- gaseous AlMe3(py)⁻, doublet, anion of: trimethyl(pyridine)aluminium: ωB97X-D3(BJ) Al partial atomic charge (Hirshfeld) 0.45 e, Hirshfeld group charge of each methyl ligand -0.32 e, Hirshfeld charge on the pyridine ligand -0.50 e, Hirshfeld ρs(Al) 0.02, Hirshfeld spin population per CH3 ligand 0, Hirshfeld spin population on the pyridine ligand 0.97